formula & theory & remark & bond dissociation energy at 0 K [eV] \\
\hline
reaction AsO$_{2}$H(g) → As(O)H(g) + O(g) & ωB97M-V//ωB97X-D3(BJ) & not checked against measurements & 3.45 \\